Calculated properties

According to rSCAN, a neutral aluminum-on-phosphorus antisite defect (site 2 of 2) in trigonal Al<sub>3</sub>P<sub>2</sub>As (P3m1) (under -1.2% of biaxial strain in the (0001) plane ({111} on the underlying cubic axes), 24-atom cell, from the pure elements) (remark: doubtful: it includes the strain energy of another functional's geometry) has an energy of formation of 4.35 eV.